Q: What does r2SCAN meta-GGA give for (101̄0) cleavage of BeO (beryllium monoxide) (P6₃mc) (WZ, layer spacing at cut 1.56 Å, both faces Be–O terminated)?
A: The rigid separation energy (at a rigid opening of 0.15 Å) is 0.241 J/m², the rigid separation energy (at a rigid opening of 0.3 Å) is 0.763 J/m², the rigid separation energy (at a rigid opening of 0.4 Å) is 1.167 J/m², the rigid separation energy (at a rigid opening of 0.45 Å) is 1.371 J/m², the rigid separation energy (at a rigid opening of 0.6 Å) is 1.963 J/m² and the rigid separation energy (at a rigid opening of 0.8 Å) is 2.651 J/m².